Simulation summary

Sn on an InGaAs$_{2}$(110) substrate
functional: r2SCAN with HSE06 band edges
remark: this method failed a lab check: a barrier's change between two contacts on one III–V crystal; this method failed a lab check: a barrier's change between two nitrides or other such compounds on Si or Ge
n-type Schottky barrier height: -0.11 eV
p-type Schottky barrier height: 0.62 eV

Sb(0001) [R-3m] contact on PbSe(111) [Fm-3m]
functional: r2SCAN+rVV10 with HSE06 band edges
remark: this method failed a lab check: a barrier's change between two metals on one substrate
n-type Schottky barrier height: -0.03 eV
p-type Schottky barrier height: 0.18 eV